formula; system; functional; remark; activation barrier (from the adsorbed state) [eV]; transition-state energy (relative to the separated reactants) [eV]; reverse barrier (from an intermediate) [eV]
OH-terminated a-SiO2, 4.1 OH/nm²; etch step (*O)3Si(OH) + HF(g) → (*O)3SiF + H2O(g) (HF replacing OH, with a neighbouring group of the surface as the proton's relay), at a site where one Si atom starts bonded to O at 1.59, O at 1.61, O at 1.64, O at 1.65 Å, 1.45 nm² cell; RPBE//r2SCAN+rVV10; "r2SCAN+rVV10 missed its lab check on barriers; one patch of a glass that a learned potential made; one site of one small amorphous model; the surface is metastable, as it has a lower form"; 0.96; 0.50; 0.48